First-principles data

formula; system; theory; remark; attacked-Ge Bader charge [e]; Bader charge of the leaving selenium [e]; Bader charge q of the O from the incoming molecule [e]; partial charge (Bader) on the transferred H [e]
GeSe in non-crystalline form; reaction Ge-Se + H2O → Ge-OH + H-Se of one molecule with one Ge-Se bond, at a single Ge–Se bond (length 2.4 Å) picked for a low-lying product, the Ge attacked having 4 Se bonded and the Se leaving having 2 Ge, angled 94° to the bond, TS; r2SCAN+rVV10; "a learned potential made the glass; a higher saddle may lie on the way"; 1.17; -0.60; -1.26; 0.60